Simulation summary

[r2SCAN meta-GGA] V_O with added S near the a-SiO₂/a-InGaZnO₄ interface (model 2), 1.2 Å into the amorphous InGaZnO4 from interface 1 (remark: one site in one model; shallow levels aren't counted; includes a wider rearrangement of the stack; its depth differs with its charge): most stable defect charge state with the Fermi energy at the amorphous InGaZnO₄ valence-band edge = 2 e, defect charge state with the Fermi level at the conduction band edge of amorphous InGaZnO₄ = 0.00 e